isolated slab with 6 metal-atom layers built from bulk ferroelectric Pca21 ZrO<sub>2</sub> in the (001) orientation, polar axis c, with 2 H2O taken up on each face per 27 Å² cell, faces named by its polarization as cut by r2SCAN+rVV10 (remark: not checked against measurements) → parent bulk phase energy with the monoclinic (P21/c) bulk set to zero 34.8 meV per cation
isolated slab with 8 metal-atom layers built from bulk ferroelectric Pca21 HfO<sub>2</sub> in the (101) orientation, polar axis c, with 3 HCl taken up on each face per 36 Å² cell, faces named by its polarization as cut by one-shot HSE06 on r2SCAN+rVV10 orbitals and geometries (remark: not checked against measurements) → parent bulk phase energy with the monoclinic (P21/c) bulk set to zero 71.9 meV per cation
a free-standing (011) film of 8 cation layers cut from polar orthorhombic (Pca21) Hf0.5Zr0.5O2, polar axis c, Hf and Zr in alternate planes, with 2 × (O replaced by 2 F) on each face per 37 Å² cell by PBEsol on r2SCAN+rVV10 geometries (remark: not checked against measurements) → parent bulk phase energy with the monoclinic (P21/c) bulk set to zero 55.2 meV per cation, vacuum level difference between the polar faces (positive minus negative) -1.49 eV